Calculated properties

formula	symmetry	theory	result	measured
HgAs2O6	P-31m	r²SCAN	electronic part of the relative permittivity (εel) 4.35; frequency of the softest optical mode at the Brillouin-zone center 97 cm^-1; frequency of the highest optical mode at the Γ point (LO–TO splitting included) 752 cm^-1	-
Cs2SrCl4	I4/mmm	r²SCAN	electronic part of the relative permittivity (εel) 2.83	-
TiGeO4	Pmmm	r²SCAN	electronic part of the relative permittivity (εel) 5.48; frequency of the softest optical mode at the Brillouin-zone center 19 cm^-1; frequency of the highest optical mode at the Γ point (LO–TO splitting included) 847 cm^-1; average frequency ω_avg of the polar lattice vibrations 20 cm^-1	-
TlPaO4	P4/nbm	GGA-PBEsol	electronic part of the relative permittivity (εel) 6.89; frequency of the softest optical mode at the Brillouin-zone center 49 cm^-1; frequency of the highest optical mode at the Γ point (LO–TO splitting included) 613 cm^-1	-
HoAl3(BO3)4	R32	r²SCAN	electronic part of the relative permittivity (εel) 3.08; frequency of the softest optical mode at the Brillouin-zone center 72 cm^-1; frequency of the highest optical mode at the Γ point (LO–TO splitting included) 1468 cm^-1; average frequency ω_avg of the polar lattice vibrations 128 cm^-1	-
CuAlCl4	I-4	r²SCAN	electronic part of the relative permittivity (εel) 2.87; minimum optical vibrational frequency 59 cm^-1; frequency of the highest optical mode at the Γ point (LO–TO splitting included) 510 cm^-1; frequency of Cu vibrating in phase with its periodic images 108 cm^-1	-
Y4O5Cl2	R-3m	r²SCAN	electronic part of the relative permittivity (εel) 3.65	-
farringtonite Mg3(PO4)2	P21/c	r²SCAN	electronic part of the relative permittivity (εel) 2.39; frequency of the softest optical mode at the Brillouin-zone center 107 cm^-1; frequency of the highest optical mode at the Γ point (LO–TO splitting included) 1192 cm^-1	-
SiO2	P21	r²SCAN	electronic part of the relative permittivity (εel) 2.06	SiO2 (phase not stated): electronic permittivity = 2.37
Ra2BaF6	P-3m1	r²SCAN	electronic part of the relative permittivity (εel) 2.29; minimum optical vibrational frequency 44 cm^-1; maximum vibrational wavenumber 325 cm^-1	-
AgPbBiSe3	P3m1	r²SCAN	electronic part of the relative permittivity (εel) 18.59	-
K2GeAs2O6	R-3m	HSE	electronic part of the relative permittivity (εel) 3.28; frequency of the softest optical mode at the Brillouin-zone center 65 cm^-1; frequency of the highest optical mode at the Γ point (LO–TO splitting included) 792 cm^-1	-
Li5Nb5W3O24	R3	r²SCAN	electronic part of the relative permittivity (εel) 5.06; frequency of the softest optical mode at the Brillouin-zone center 77 cm^-1; frequency of the highest optical mode at the Γ point (LO–TO splitting included) 969 cm^-1; average frequency ω_avg of the polar lattice vibrations 180 cm^-1	-
Sc2WO6	P212121	r²SCAN	electronic part of the relative permittivity (εel) 4.87; frequency of the softest optical mode at the Brillouin-zone center 56 cm^-1; frequency of the highest optical mode at the Γ point (LO–TO splitting included) 846 cm^-1; average frequency ω_avg of the polar lattice vibrations 236 cm^-1	-
CsYCdSe3	Cmcm	r²SCAN	electronic part of the relative permittivity (εel) 5.08	-
AlTaO4	P2/c	r²SCAN	electronic part of the relative permittivity (εel) 4.25; frequency of the softest optical mode at the Brillouin-zone center 122 cm^-1; frequency of the highest optical mode at the Γ point (LO–TO splitting included) 868 cm^-1	-
Rb2ZnTe3	C2/m	r²SCAN	electronic part of the relative permittivity (εel) 5.20	-
Mg6SbPN2	P4/mmm	r²SCAN	electronic part of the relative permittivity (εel) 9.08; frequency of the softest optical mode at the Brillouin-zone center 130 cm^-1; frequency of the highest optical mode at the Γ point (LO–TO splitting included) 615 cm^-1; average frequency ω_avg of the polar lattice vibrations 152 cm^-1	-
Th2(CN2)N2	P63/mmc	r²SCAN	electronic part of the relative permittivity (εel) 5.57; frequency of the softest optical mode at the Brillouin-zone center 11 cm^-1; frequency of the highest optical mode at the Γ point (LO–TO splitting included) 2188 cm^-1; average frequency ω_avg of the polar lattice vibrations 234 cm^-1	-
Tl4OF2	C2/m	r²SCAN	electronic part of the relative permittivity (εel) 6.72	-
PaBO4	I41/amd	r²SCAN	electronic part of the relative permittivity (εel) 5.05; minimum optical vibrational frequency 124 cm^-1; frequency of the highest optical mode at the Γ point (LO–TO splitting included) 1055 cm^-1; width of the negative-permittivity region between 770 and 1250 cm⁻¹ 101 cm^-1	-
LaSiAsO6	P312	r²SCAN	electronic part of the relative permittivity (εel) 3.59; frequency of the softest optical mode at the Brillouin-zone center 120 cm^-1; frequency of the highest optical mode at the Γ point (LO–TO splitting included) 858 cm^-1; average frequency ω_avg of the polar lattice vibrations 162 cm^-1	-
antifluorite Sr2Si	-	r²SCAN	electronic part of the relative permittivity (εel) 9.34; frequency of the softest optical mode at the Brillouin-zone center 121 cm^-1; frequency of the highest optical mode at the Γ point (LO–TO splitting included) 245 cm^-1	-
LiTcO4	Cmcm	r²SCAN	electronic part of the relative permittivity (εel) 3.08; minimum optical vibrational frequency 85 cm^-1; frequency of the highest optical mode at the Γ point (LO–TO splitting included) 1004 cm^-1; frequency of Li vibrating in phase with its periodic images 300 cm^-1	-
Cs2Al2As2O7	Imm2	r²SCAN	electronic part of the relative permittivity (εel) 2.79; frequency of the softest optical mode at the Brillouin-zone center 21 cm^-1; frequency of the highest optical mode at the Γ point (LO–TO splitting included) 965 cm^-1; average frequency ω_avg of the polar lattice vibrations 63 cm^-1	-
Tl2SiF6	Fm-3m	r²SCAN	electronic part of the relative permittivity (εel) 2.54; frequency of the softest optical mode at the Brillouin-zone center 46 cm^-1; frequency of the highest optical mode at the Γ point (LO–TO splitting included) 765 cm^-1	-
Cs2Ni3S4	Fmmm	r²SCAN	electronic part of the relative permittivity (εel) 6.10; minimum optical vibrational frequency 57 cm^-1; frequency of the highest optical mode at the Γ point (LO–TO splitting included) 375 cm^-1; maximum refractive index n over all polarization directions 2.68; mean Born effective charge Z* of nickel 0.08 e	-
Tl3Ag2SbTe4	C2/m	r²SCAN	electronic part of the relative permittivity (εel) 18.53	-
RbNa(BF4)2	P-3	r²SCAN	electronic part of the relative permittivity (εel) 1.71; minimum optical vibrational frequency 62 cm^-1; frequency of the highest optical mode at the Γ point (LO–TO splitting included) 1148 cm^-1; dielectric factor 1/ε∞ − 1/ε0 in the Fröhlich coupling 0.312	-
Cs2HfP2	Ibam	r²SCAN	electronic part of the relative permittivity (εel) 5.50	-
RbNaMo3O10	Pnma	r²SCAN	electronic part of the relative permittivity (εel) 3.52; frequency of the softest optical mode at the Brillouin-zone center -26 cm^-1; frequency of the highest optical mode at the Γ point (LO–TO splitting included) 1009 cm^-1	-
Ruddlesden-Popper Ba2ZrS4	-	r²SCAN	electronic part of the relative permittivity (εel) 6.37; minimum optical vibrational frequency 54 cm^-1; frequency of the highest optical mode at the Γ point (LO–TO splitting included) 428 cm^-1	-